First-principles data

Calculations on MnK3Rb3O4 (P6_3mc, No. 186) with PBE+U yield a ΔE_f of -1.38 eV/atom.